diamond cubic Si (space group Fd-3m), interstitial Y, charge 0, spin 3/2, about Td symmetry, nucleus: Si with 4 Si at 2.35 to 2.36 Å, 8.07 Å from the atom with the most spin, mean of 24 alike
functional: PBEsol on HSE06 geometries
remark: the ground state is unsure; probably depends on the cell's size
Voronoi atomic spin population ρ: 0.008 electrons